First-principles data

Q: What does HSE06 give for Mn on Hf's site in HfZrO4 [P21] (an ordered alloy)?
A: The d_min(Mn–O), q = -1 is 1.91 Å, the magnitude of the Mn displacement from its lattice site for defect charge -1 is 0.24 Å, the d_min(Mn–O), q = -2 is 2.07 Å and the magnitude of the Mn displacement from its lattice site for defect charge -2 is 0.12 Å.